Calculated properties

substrate-free film of 10 cation layers cut parallel to (11-20) from a wurtzite-type AlN crystal (P63mc), 4 H2O(ads) per side per cell, cell area 27 Å²
functional: r²SCAN+rVV10
remark: not checked against measurements
surface stress component parallel to the 4.97 Å lattice vector (positive = tensile): -1.09 N/m
surface stress perpendicular to the 4.97 Å cell edge (tensile positive): 1.30 N/m
absolute shear surface stress along the 4.97 Å lattice vector: 0.00 N/m